Computed values

Calculations on Cr on Al's site in α-Al2O3 (R-3c) (charge +1, spin 1, about C1 symmetry, nucleus: Al with 6 O at 1.85 to 1.96 Å, 3.27 Å from the atom with the most spin) with DD-PBE0 on HSE06 geometries yield a ²⁷Al quadrupolar coupling constant of -1.85 MHz and a Voronoi spin population of the atom of 0.003 electrons. Calculations on the Zr<sub>Al</sub>-C<sub>N</sub> associate in 2H-aluminum nitride (charge -1, spin 1/2, about Cs symmetry, nucleus: Al with 1 C at 1.91 Å and 3 N at 1.91 to 1.93 Å, 3.29 Å from the atom with the most spin) with DD-PBE0 on HSE06 geometries yield a ²⁷Al quadrupolar coupling constant of -9.34 MHz and a Voronoi spin population of the atom of 0.010 electrons.